Simulation summary

tetragonal Ca4GeTe5 in I4 was studied in PBEsol (remark: doubtful), where its effective mass of electrons equals 0.39 mₑ.